Calculations on Sc4Zr3O12 (P-1) with r²SCAN yield an elastic constant C45 of -8.0 GPa, an elastic constant C46 of -0.1 GPa and an elastic constant C56 of -0.8 GPa.
Calculations on PdAgTeO6 (P-31c, trigonal) with r²SCAN yield an Ag magnetic moment of 0.44 μB, a Pd magnetic moment of 0.04 μB and an O magnetic moment of 0.08 μB.
Calculations on UPCl10 (P-1) with HSE06 yield a calculated lowest direct bandgap of 3.80 eV.
With r²SCAN, we obtain for BiPt8Sr3 (R3m, rhombohedral) an optical dielectric constant (real part, 633 nm) of 0.62 and an ε2 at 633 nm of 20.
Calculations on Zn3Ni20P6 (Fm-3m, cubic) with r²SCAN yield a shortest Ni–P distance of 2.15 Å and a shortest Ni–Zn distance of 2.48 Å.
With r²SCAN, we obtain for GaSc2Ge (Amm2, orthorhombic) an average volume per atom of 19.4 Å³ per atom.
With HSE06, we obtain for Zn2GeF6 (P-31m) a calculated lowest direct bandgap of 5.35 eV and a calculated fundamental gap including spin–orbit effects of 4.90 eV.
Calculations on Zr2Mg7 (P-31m, trigonal) with r²SCAN yield a volume-normalised absorption cross-section of a small spherical particle in water over 400–700 nm of 11 μm²/μm³ and a volume-normalised absorption cross-section of a small spherical particle in water over 700–1350 nm of 3.5 μm²/μm³.
With r2SCAN + SOC, we obtain for Ga3PtNi12 (P4/mmm, tetragonal) a magnetic anisotropy energy density of -3.00 MJ/m³, a magnetocrystalline anisotropy (MCA) of -0.26 meV per magnetic atom and a total spin magnetisation (μ₀M_spin) of 0.37 T.
With r2SCAN+rVV10, we obtain for MgBi2Se4 (Fd-3m, cubic) a bulk modulus B0 of 54 GPa.
Calculations on Ce2Rh6H (Fm-3m) with r²SCAN yield an optical dielectric constant (real part, 633 nm) of -9.2 and an ε2 at 633 nm of 19.
With r²SCAN, we obtain for W2Y2Si2C (C2/m, monoclinic) a free-carrier plasma energy without interband screening of 2.63 eV, a smallest principal value of unscreened ħω_p of 2.44 eV, an energy of the lowest plasmon mode of 18.13 eV, a solar absorptance of an opaque sample of 49 %, a visible transmittance T_vis at a film thickness of 10 nm of 26 % and a width of the energy range where the principal components of Re ε differ in sign of 0.00 eV.
Calculations on Cu4Mg3Y2 (C2/m, monoclinic) with r²SCAN yield a per-atom electron population of the occupied Y(4d) states of 2.5, a DOS-weighted average of E − EF over occupied Y 4d states of -1.92 eV, a per-atom electron population of the occupied Cu(3d) states of 9.8 and a DOS-weighted average of E − EF over occupied Cu 3d states of -3.30 eV.
Calculations on the 119Sn Mössbauer resonance in SnFeMgLaO6 (Pc, monoclinic) with r²SCAN yield a tin isomer shift referenced to SnO2 or CaSnO3 of 0.20 mm/s, a tin quadrupole splitting Δ of -0.23 mm/s, a Sn-site Vzz of 2.75 ×10²¹ V/m² and a ηQ(Sn) of 0.42.
Calculations on AuPtY2 (Amm2, orthorhombic) with r²SCAN yield a calculated fundamental gap including spin–orbit effects of 0.00 eV.
With r²SCAN, we obtain for AgPdCaBa (R3m, rhombohedral) an imaginary part of the dielectric constant due to interband transitions at 3 eV of 5.7 and an imaginary part of the dielectric constant due to interband transitions at 5 eV of 2.9.
With r²SCAN, we obtain for Al4Ni5V (P4/mmm, tetragonal) a g(EF) of 0.53 per eV per atom.
With r²SCAN, we obtain for Zn4Ag2Mg (Cm, monoclinic) a formation energy of -0.04 eV per atom.
With r²SCAN, we obtain for Os4BaSb12 skutterudite a per-atom electron population of the occupied Ba(5p) states of 6.0, a DOS-weighted average of E − EF over occupied Ba 5p states of -13.47 eV, a per-atom electron population of the occupied Os(5d) states of 7.4, a DOS-weighted average of E − EF over occupied Os 5d states of -1.83 eV, a per-atom electron population of the occupied Sb(5s) states of 1.7 and a DOS-weighted average of E − EF over occupied Sb 5s states of -9.01 eV.
Calculations on P4S3 (Pnma, orthorhombic) with r2SCAN+rVV10 yield a shortest P–S distance of 2.10 Å.
Calculations on Sr4Al5Si6 (Cmc21) with r²SCAN yield a per-atom electron population of the occupied Al(3p) states of 2.0, a DOS-weighted average of E − EF over occupied Al 3p states of -4.42 eV, a per-atom electron population of the occupied Si(3p) states of 3.4 and a DOS-weighted average of E − EF over occupied Si 3p states of -2.78 eV.
Calculations on NiNF (P-3m1, trigonal) with HSE06 yield a calculated Eg of 1.22 eV.
With r²SCAN, we obtain for YScZr2P4 (P2/m) a free-carrier plasma energy without interband screening of 4.98 eV, a smallest principal value of unscreened ħω_p of 4.74 eV, an energy of the lowest plasmon mode of 17.85 eV, a solar absorptance of an opaque sample of 53 %, a visible transmittance T_vis at a film thickness of 10 nm of 42 % and a width of the energy range where the principal components of Re ε differ in sign of 0.00 eV.
With r²SCAN, we obtain for KLiMoO4·H2O (Pbca, orthorhombic) a per-atom electron population of the occupied H(1s) states of 0.4 and a hydrogen 1s band centre (filled states only, valence band top at zero) of -6.09 eV.
With r2SCAN shifted to the HSE06 gap, we obtain for Tb2O7Se2 (P42/ncm, tetragonal) a n(E ⊥ c) at 589 nm of 1.97 and an index of refraction along c at a wavelength of 589 nm of 2.04.
Calculations on Sc4NSe3 (Cmmm, orthorhombic) with r²SCAN yield an average volume per atom of 18.1 Å³ per atom.
Calculations on Ga7Ag2La3 (R-3m, rhombohedral) with r²SCAN yield a bulk modulus B0 of 78 GPa.
With r²SCAN, we obtain for CaCl3F12 (R3c, rhombohedral) a mean Bader charge on calcium atoms of 1.71 e, a mean Bader charge on chlorine atoms of 1.42 e and a mean Bader charge on fluorine atoms of -0.50 e.
Calculations on Ru5Ta2TiB2 (P4/mbm, tetragonal) with r²SCAN yield a Ti-site Vzz of -0.96 ×10²¹ V/m², a ηQ(Ti) of 0.00, a size of the Ti NMR quadrupolar coupling CQ of 5.75 MHz, a highest NQR transition frequency for Ti of 1.23 MHz, a Ta-site Vzz of 7.70 ×10²¹ V/m² and a ηQ(Ta) of 0.71.
With r2SCAN+rVV10, we obtain for C12H10N2NiO4 (C2/c, monoclinic) a shear modulus μ of 3.7 GPa, an E of 10.1 GPa, a Poisson ratio of 0.37, a theoretical density of 1.60 g/cm^3, a bulk modulus of elasticity of 12.1 GPa and a universal elastic anisotropy (AU) of 4.7.
With r2SCAN+rVV10 shifted to the HSE06 gap, we obtain for Cd2Cs3GeCl9 (P-3m1, trigonal) a calculated E_onset − Eg of 1.11 eV, a direct optical absorption onset E_onset at 10 μm⁻¹ of 3.62 eV, a direct absorption coefficient at 589 nm of 0.00 per μm and an ideal solar cell efficiency for a 0.5 μm thick absorber with direct absorption only of 0.6 %.
With r²SCAN, we obtain for LaAuGa5 (P4/mmm) an imaginary part of the dielectric constant due to interband transitions at 3 eV of 14 and an imaginary part of the dielectric constant due to interband transitions at 5 eV of 6.5.